orthorhombic MgCoNi$_{12}$Si$_{11}$ in Pmm2, orthorhombic was studied in r²SCAN (remark: the magnetic order is undecided), where its magnetic moment equals 0.03 Bohr magnetons per atom.